| Crystal | Space group | Functional | Result |
|---|---|---|---|
| Hf$_3$CBi | Cmcm | r2SCAN meta-GGA | Fermi-level DOS projected onto Hf 5d orbitals (per eV per Hf atom) 0.54; Fermi-level DOS projected onto C 2p orbitals (per eV per C atom) 0.060; Fermi-level DOS projected onto Bi 6s orbitals (per eV per Bi atom) 0.014; Fermi-level DOS projected onto Bi 6p orbitals (per eV per Bi atom) 0.18 |
| La$_2$Pd$_6$Sb$_3$ | P-62m | r2SCAN meta-GGA | Fermi-level DOS projected onto La 5d orbitals (per eV per La atom) 0.46; Fermi-level DOS projected onto La 4f orbitals (per eV per La atom) 0.058; Fermi-level DOS projected onto Pd 4d orbitals (per eV per Pd atom) 0.22; Fermi-level DOS projected onto Sb 5s orbitals (per eV per Sb atom) 0.025; Fermi-level DOS projected onto Sb 5p orbitals (per eV per Sb atom) 0.30 |
| Y$_4$SiTe$_2$Se | P2/m | r²SCAN+rVV10 | Fermi-level DOS projected onto Y 4d orbitals (per eV per Y atom) 0.60; Fermi-level DOS projected onto Si 3p orbitals (per eV per Si atom) 0.094; Fermi-level DOS projected onto Te 5s orbitals (per eV per Te atom) 0.003; Fermi-level DOS projected onto Te 5p orbitals (per eV per Te atom) 0.083; Fermi-level DOS projected onto Se 4p orbitals (per eV per Se atom) 0.050 |
| V$_5$PdPt$_4$ | P4/mmm | r2SCAN meta-GGA | Fermi-level DOS projected onto V 3d orbitals (per eV per V atom) 1.13; Fermi-level DOS projected onto Pd 4d orbitals (per eV per Pd atom) 0.31; Fermi-level DOS projected onto Pt 5d orbitals (per eV per Pt atom) 0.24 |
| SrCa2MgAu4 | R-3m | r2SCAN meta-GGA | Fermi-level DOS projected onto Sr 4d orbitals (per eV per Sr atom) 0.90; Fermi-level DOS projected onto Ca 3d orbitals (per eV per Ca atom) 0.65; Fermi-level DOS projected onto Au 5d orbitals (per eV per Au atom) 0.043 |
| AuTiS$_2$ | R-3m | r2SCAN meta-GGA | Fermi-level DOS projected onto Au 5d orbitals (per eV per Au atom) 0.037; Fermi-level DOS projected onto Ti 3d orbitals (per eV per Ti atom) 1.17; Fermi-level DOS projected onto S 3p orbitals (per eV per S atom) 0.090 |
| Hf$_2$RhAu | C2/m | r2SCAN meta-GGA | Fermi-level DOS projected onto Hf 5d orbitals (per eV per Hf atom) 0.64; Fermi-level DOS projected onto Rh 4d orbitals (per eV per Rh atom) 0.21; Fermi-level DOS projected onto Au 5d orbitals (per eV per Au atom) 0.058 |
| ScMn2BC | Cmcm | r2SCAN meta-GGA | Fermi-level DOS projected onto Sc 3d orbitals (per eV per Sc atom) 0.25; Fermi-level DOS projected onto Mn 3d orbitals (per eV per Mn atom) 0.67; Fermi-level DOS projected onto B 2p orbitals (per eV per B atom) 0.20; Fermi-level DOS projected onto C 2p orbitals (per eV per C atom) 0.14 |
| CuZn$_2$Ga$_6$ | R3 | r2SCAN meta-GGA | Fermi-level DOS projected onto Cu 3d orbitals (per eV per Cu atom) 0.074; Fermi-level DOS projected onto Zn 3d orbitals (per eV per Zn atom) 0.010; Fermi-level DOS projected onto Ga 4s orbitals (per eV per Ga atom) 0.064; Fermi-level DOS projected onto Ga 4p orbitals (per eV per Ga atom) 0.32 |
| Zr$_4$RhZn | P4/mmm | r2SCAN meta-GGA | Fermi-level DOS projected onto Zr 4d orbitals (per eV per Zr atom) 0.64; Fermi-level DOS projected onto Rh 4d orbitals (per eV per Rh atom) 0.57; Fermi-level DOS projected onto Zn 3d orbitals (per eV per Zn atom) 0.012 |
| Pd$_3$Zn | Pmmn | r2SCAN meta-GGA | Fermi-level DOS projected onto Pd 4d orbitals (per eV per Pd atom) 0.76; Fermi-level DOS projected onto Zn 3d orbitals (per eV per Zn atom) 0.007 |
| AgGa2Al6 | C2/c | r2SCAN meta-GGA | Fermi-level DOS projected onto Ag 4d orbitals (per eV per Ag atom) 0.067; Fermi-level DOS projected onto Ga 4s orbitals (per eV per Ga atom) 0.11; Fermi-level DOS projected onto Ga 4p orbitals (per eV per Ga atom) 0.25; Fermi-level DOS projected onto Al 3p orbitals (per eV per Al atom) 0.24 |